compound	symmetry	functional	c-axis hole effective mass [m0]
V3Ba5O12F	#176	r²SCAN	10